Calculated properties

Mo2 S3 Te3 W1, 2D form by HSE06 (remark: doubtful) => EA 4.71 eV
Mo1 Se3 Ta1 Te1 (P3m1, no. 156), niobium on the molybdenum site, 1 of 4 replaced by rVV10 (remark: doubtful) => electronic density of states near the Fermi level (within about 0.4 eV) 0.568 states/eV per atom
(101) bismuth oxyselenide surface (I4/mmm, no. 139), 3.7 Å thick layer by LDA => surface energy 0.64 J/m^2
(100) rutile stannic oxide surface, 11.9 Å thick layer by PBEsol+D3(BJ) => EA 6.60 eV [experiment: SnO2 (P42/mnm): electron affinity 4.3 eV]
(11$\bar{2}$0) ordered Ga$_{0.4}$Al$_{0.6}$Sb surface (Cm, no. 8), 8.7 Å thick layer by MS2 => EA 4.07 eV
Mg1 O4 Sn3 (Pmm2, no. 25), 2D form, 2 monolayers by PBE+D3(BJ) (remark: doubtful) => ionization potential 4.76 eV
(100) Co1 Cu1 Si2 surface (Pmn2$_{1}$, no. 31), 5.1 Å thick layer by PBEsol => surface energy 1.95 J/m^2
Bi1 Cl1 Nb1 (P3m1, no. 156) by r²SCAN => electronic density of states near the Fermi level (within about 0.2 eV) 0.521 states/eV per atom, mean carrier speed at the Fermi energy 4.627 10⁵ m/s